First-principles data

[r2SCAN+rVV10] H-saturated Si(100)-2×1 (two H per dimer, one on each Si), gain peak (mostly the antisymmetric deformation of CH3 bonded to N; the higher in wavenumber of 2 such) in the infrared difference spectrum (after less before, reacting groups only, field normal to the surface, 20 cm-1 line width) of the step Si-H* + Hf(NEtMe)4 → Si-Hf(NEtMe)3* + HNEtMe, simulation cell of 1.2 nm² (remark: not checked against measurements; the product may have lower forms): IR intensity gain per cell, expressed as a single line of equal peak height = 11 km/mol